{"compound": "WOF4", "space_group": "I4/m", "system": "(130) surface", "method": "r²SCAN+U+rVV10", "surface energy γ [J/m2]": 0.1}